Formula & Symmetry & Case & Theory & Remark & Magnetic moment [μB per atom] \\
\hline
V3GaO8 & Cm & - & HSE06 & - & 0.2 \\
Cd2MnSe3 & P63mc & on the lattice of Cd2MnS3 & HSE06 & - & 0.8 \\
CrLa2MoO8 & #5 & - & PBEsol+U & - & 0.2 \\
Ba2RuTlO6 & Fm-3m & - & rSCAN & not the ground state & 0.3 \\
IrNdSi3 & #107 & - & PBEsol & - & 0.7 \\
Cl6CsMoNa & #149 & - & PBEsol & - & 0.2 \\
Co3V2 & #139 & - & r²SCAN+rVV10 & - & 0.4 \\
Co4Ir2Ni3 & #12 & - & PBEsol+SOC & - & 0.9 \\